{"compound": "Hf7CN6", "space_group": "No. 166", "method": "PET-OMat-S (machine-learned potential)", "lowest zone-centre optic mode frequency (negative when imaginary) [1/cm]": 57.97}
{"compound": "MgIr2O4", "space_group": "No. 227", "system": "+1% biaxial strain parallel to (001)", "method": "DFT (PBEsol)", "lowest zone-centre optic mode frequency (negative when imaginary) [1/cm]": 126.0}
{"compound": "ordered ZnS0.5Se0.5", "space_group": "No. 156", "system": "at 1 GPa", "method": "Stillinger-Weber (force field)", "lowest zone-centre optic mode frequency (negative when imaginary) [1/cm]": 57.42}
{"compound": "BaCrSTe", "space_group": "No. 25", "method": "PET-OMat-S (machine-learned potential)", "lowest zone-centre optic mode frequency (negative when imaginary) [1/cm]": -75.82}
{"compound": "anatase TiO2", "system": "at 4 GPa", "experiment": "TiO2 (anatase, I41/amd) at ambient pressure: electronic permittivity = 6.25 (single crystal, from square of refractive index), refractive index = 2.52 (powder, pigment), size of the birefringence = 0.073 (at 589 nm, uniaxial negative)", "method": "DFT (PBEsol)", "lowest zone-centre optic mode frequency (negative when imaginary) [1/cm]": 149.6, "direction-averaged optical dielectric constant": 6.707, "mean long-wavelength refractive index": 2.590, "signed birefringence (n_ε − n_ω)": -0.125}
{"compound": "NbSSe", "system": "2D sheet", "method": "PET-OMat-S (machine-learned potential)", "lowest zone-centre optic mode frequency (negative when imaginary) [1/cm]": 155.3}
{"compound": "Cs4HfTiCl12", "space_group": "No. 166", "method": "PET-OMat-S (machine-learned potential)", "lowest zone-centre optic mode frequency (negative when imaginary) [1/cm]": 19.70}
{"compound": "ordered Cd0.5Zn0.5S", "space_group": "No. 156", "method": "PBE+D4", "lowest zone-centre optic mode frequency (negative when imaginary) [1/cm]": 50.54}
{"compound": "wurtzite InSb", "space_group": "No. 186", "system": "-1% biaxial strain parallel to (11-20)", "method": "MACE-MPA-0 (machine-learned potential)", "lowest zone-centre optic mode frequency (negative when imaginary) [1/cm]": 34.26}
{"compound": "Si3CO8", "space_group": "Cmmm", "method": "SevenNet-l3i5 (machine-learned potential)", "remark": "doubtful: it relaxed to a cell whose proportions differ from the given one's by over 8%", "lowest zone-centre optic mode frequency (negative when imaginary) [1/cm]": -403.6}
{"compound": "WS2", "system": "sheet, +1% uniaxial strain along a shortest lattice vector", "method": "optB88-vdW", "lowest zone-centre optic mode frequency (negative when imaginary) [1/cm]": 281.8}
{"compound": "hexagonal-diamond Ge", "system": "-1.6% biaxial strain parallel to (10-10)", "method": "GFN1-xTB (tight binding)", "lowest zone-centre optic mode frequency (negative when imaginary) [1/cm]": 45.47}
{"compound": "Cu2InAlO4", "space_group": "No. 10", "method": "DFT (PBE)", "lowest zone-centre optic mode frequency (negative when imaginary) [1/cm]": 58.15}
{"compound": "WSSe", "space_group": "P-3m1", "system": "+1.5% uniaxial strain along [11-20], other dimensions held", "method": "GFN1-xTB (tight binding)", "lowest zone-centre optic mode frequency (negative when imaginary) [1/cm]": 22.31}
{"compound": "cubic GaSb", "system": "-1% biaxial strain parallel to (001)", "method": "PET-MAD-S 1.6+D3(BJ) (machine-learned potential)", "lowest zone-centre optic mode frequency (negative when imaginary) [1/cm]": 228.9}
{"compound": "Co2NiGe2Si", "space_group": "No. 156", "method": "MACE-MPA-0 (machine-learned potential)", "remark": "doubtful: it relaxed to a cell whose proportions differ from the given one's by over 8%", "lowest zone-centre optic mode frequency (negative when imaginary) [1/cm]": 13.84}
{"compound": "WZrS2Se2", "space_group": "No. 6", "method": "GFN1-xTB (tight binding)", "remark": "doubtful: it relaxed to a cell whose proportions differ from the given one's by over 8%", "lowest zone-centre optic mode frequency (negative when imaginary) [1/cm]": 18.90}
{"compound": "InBNP", "space_group": "No. 187", "method": "PET-OMAD-S+D3(BJ) (machine-learned potential)", "remark": "doubtful: it relaxed to a cell whose proportions differ from the given one's by over 8%", "lowest zone-centre optic mode frequency (negative when imaginary) [1/cm]": -191.8}
{"compound": "Hf2Nb2C3N", "space_group": "No. 160", "method": "PET-MAD-S 1.6 (machine-learned potential)", "lowest zone-centre optic mode frequency (negative when imaginary) [1/cm]": 89.27}
{"compound": "AuAg2I3", "space_group": "No. 63", "method": "SevenNet-0 (machine-learned potential)", "remark": "doubtful: it relaxed to a cell whose proportions differ from the given one's by over 8%", "lowest zone-centre optic mode frequency (negative when imaginary) [1/cm]": -35.40}
{"compound": "Ti3Cu2Al2", "space_group": "No. 107", "method": "MACE-MPA-0 (machine-learned potential)", "lowest zone-centre optic mode frequency (negative when imaginary) [1/cm]": 91.53}
{"compound": "LiBaTiH6", "space_group": "F-43m", "method": "PET-OMat-S (machine-learned potential)", "lowest zone-centre optic mode frequency (negative when imaginary) [1/cm]": 145.5}
{"compound": "BaO2", "space_group": "No. 63", "method": "DFT (PBEsol)", "lowest zone-centre optic mode frequency (negative when imaginary) [1/cm]": 91.45, "direction-averaged optical dielectric constant": 3.148}
{"compound": "ordered ZnSe0.5Te0.5", "space_group": "No. 156", "method": "DFT (PBE)", "lowest zone-centre optic mode frequency (negative when imaginary) [1/cm]": 45.35}